Simulation summary

With r²SCAN, we obtain for the neutral oxygen vacancy (2-fold site) in SrSnP2O8 (P-3, #147) (36-atom cell, from the pure elements) a formation energy of 4.07 eV.
Calculations on a neutral indium antisite on the strontium site (site 1 of 2) in Sr3ScIn12 (P4/mmm, #123) (32-atom cell, from the pure elements) with r2SCAN+SOC (remark: doubtful: it includes the strain energy of another functional's geometry) yield a formation energy of 1.77 eV.
Calculations on a neutral platinum antisite on the selenium site (site 1 of 4) in Pt4SSe4Te3 (Pm, #6) (24-atom cell, from the pure elements) with rVV10 yield a formation energy of 1.01 eV.
Calculations on the neutral platinum vacancy (site 2 of 5) in Y3TaPt12 (P4/mmm, #123) (32-atom cell, from the pure elements) with MACE-MPA-0 (machine-learned potential) yield a formation energy of 1.96 eV.
With r²SCAN, we obtain for a neutral germanium antisite on the silicon site (site 3 of 8) in GeSi8C (Cm, #8) (60-atom cell, from the pure elements) a formation energy of 0.07 eV.
With r2SCAN+D3(BJ), we obtain for the neutral rhodium vacancy (4-fold site) in MgRh6Si4 (P-6m2, #187) (33-atom cell, from the pure elements) a formation energy of 2.03 eV.
With r2SCAN+rVV10, we obtain for the neutral tin vacancy (site 2 of 2) in Sn2Pt2S3Se5 (P3m1, #156) (48-atom cell, from the pure elements) a formation energy of 4.52 eV.
Calculations on the neutral gold vacancy in Sc3AuO (I4/mcm, #140) (30-atom cell, from the pure elements) with MACE-MPA-0 (machine-learned potential) yield a formation energy of 3.50 eV.
With HSE, we obtain for a neutral O interstitial in VGa2O4 (Imma) (28-atom cell, from the pure elements) (remark: doubtful: it includes the strain energy of another functional's geometry) a formation energy of -0.07 eV.
With vdW-DF3-opt2, we obtain for the neutral lead vacancy (site 2 of 2) in Pb4Cd2Se5Te (P-3m1, #164) (36-atom cell, from the pure elements) (remark: doubtful: it includes the strain energy of another functional's geometry) a formation energy of 2.06 eV.
With r2SCAN+D3(BJ), we obtain for the neutral sulfur vacancy in GaAlSeS (P3m1, #156) (36-atom cell, from the pure elements) a formation energy of 4.43 eV.
With SevenNet-0 (machine-learned potential), we obtain for neutral interstitial nitrogen in tetragonal CsO2 (I4/mmm, #139) (24-atom cell, Cs-rich) a formation energy of -0.77 eV.